DFT results

| crystal | space group | system | functional | remark | defect formation energy [eV] |
|---|---|---|---|---|---|
| TiTaIr2Co4 | Pmm2, no. 25 | neutral V_Co (site 2 of 4), supercell size: 32 atoms, reference: pure elements | GGA-PBEsol | - | 2.41 |
| BaGaAl | P4/nmm, no. 129 | neutral Ga_Al, supercell size: 24 atoms, reference: pure elements | r²SCAN | - | -0.11 |
| BaMg8Al4 | I4/mmm, no. 139 | neutral Al_Mg (10-fold site), supercell size: 52 atoms, reference: pure elements | HSE | doubtful: it includes the strain energy of another functional's geometry | -0.03 |
| ordered In0.25Al0.75As0.5Sb0.5 | R3m, no. 160 | neutral V_Sb (site 2 of 2), supercell size: 32 atoms, reference: pure elements | MACE-MPA-0 (machine-learned potential) | - | 2.86 |
| TiMo3S5Se3 | Cm, no. 8 | neutral Se_S (site 2 of 5), supercell size: 24 atoms, reference: pure elements | r2SCAN+D3(BJ) | - | 0.43 |
| Ca2Ir3Si | R-3m, no. 166 | neutral H_i, supercell size: 24 atoms, reference: pure elements | r²SCAN | - | -0.11 |
| ScFe8Al3 | P3m1, no. 156 | neutral V_Al (next to 4 Al and 12 Fe), supercell size: 36 atoms, reference: pure elements | r²SCAN | - | 3.01 |
| RbKCaH4 | I4mm, no. 107 | neutral V_H (site 3 of 3), supercell size: 35 atoms, reference: pure elements | GGA-PBEsol | - | 1.26 |
| Al7P2As5 | Cm, no. 8 | neutral V_Al (site 5 of 7), supercell size: 42 atoms, reference: pure elements | optPBE-vdW | doubtful: it includes the strain energy of another functional's geometry | 4.41 |
| Pd2SbTe3 | P-3 | neutral Te-on-Pd antisite (next to 2 Sb and 4 Te), 36-atom cell, from the pure elements | r²SCAN | - | 1.64 |
| LaPdAg2In4 | R-3m, no. 166 | neutral Ag_Pd, supercell size: 32 atoms, reference: pure elements | HSE | doubtful: it includes the strain energy of another functional's geometry | 1.32 |
| Y2PdGa7 | P4mm, no. 99 | neutral H_i, supercell size: 30 atoms, reference: pure elements | PET-MAD-S 1.6 (machine-learned potential) | - | 0.90 |